DFT results

RPBE//r2SCAN+rVV10 gives the reaction Si2H6(g) → SiH3* + SiH3* (dissociative adsorption; the two halves go to facing atoms of two dimer rows) at whichever two nearby dimer atoms give the lowest path (bare Si and bare Si) on adsorbate-free Si(001)-(2×1) strained biaxially by +3.0% in the surface plane (2.51 nm² cell) (remark: r2SCAN+rVV10 missed its lab check on barriers; a bare dimer is flat rather than buckled in some state; a barrierless path may exist; a spin crossing wasn't calculated; on this stretched face a flat dimer may be lower) an activation barrier (from the adsorbed state) of 0.68 eV, a transition-state energy (relative to the separated reactants) of 0.81 eV, a reverse barrier of 2.38 eV and an overall barrier (largest rise from any state to a later one) of 0.81 eV.
optB88-vdW//r2SCAN+rVV10 predicts that the reaction C6H13S* + H* → HexSH at a full inhibitor layer of hexanethiol (bound by HexSH + OH* → C6H13S* + H2O; 4.2 per nm²) on amorphous HfO2 with 6.7 OH per nm² (1.19 nm² cell) (remark: r2SCAN+rVV10 missed its lab check on layers' densities and losses; one patch of a glass that a learned potential made) has an activation barrier of 0.37 eV, a reaction energy (to the adsorbed products) of 0.12 eV, a reaction energy (to the separated products) of 1.45 eV and a desorption energy of the gaseous product of 1.33 eV.